DFT results

Tl2Cu2SeS3 (C2) | DFT-r2SCAN | field gradient Vzz (Tl) 3.34 ×10²¹ V/m² | field gradient's asymmetry (Tl) 0.89 | field gradient Vzz (Cu) 1.62 ×10²¹ V/m² | field gradient's asymmetry (Cu) 0.07 | quadrupole coupling size (Cu) 8.61 MHz | highest NQR line (Cu) 4.31 MHz
cubic Bi₄Ge₃O₁₂ (BGO) (No. 220) | DFT-r2SCAN | electrons per atom (filled shells, Bi 6s) 1.7 | band centre from the valence band top (filled shells, Bi 6s) -7.78 eV | electrons per atom (filled shells, Bi 6p) 1.3 | band centre from the valence band top (filled shells, Bi 6p) -3.47 eV | electrons per atom (filled shells, Ge 4s) 0.5 | band centre from the valence band top (filled shells, Ge 4s) -6.97 eV
tetragonal Fe₂MoSi (No. 123) | DFT-r2SCAN | mean Bader basin volume (Fe) 11.2 Å³ | mean Bader basin volume (Mo) 14.5 Å³ | mean Bader basin volume (Si) 12.9 Å³
rhombohedral K₆CoF₈ (No. 166) | r2SCAN+U | field gradient Vzz (Co) 9.11 ×10²¹ V/m² | field gradient's asymmetry (Co) 0.00 | quadrupole coupling size (Co) 92.5 MHz | highest NQR line (Co) 19.8 MHz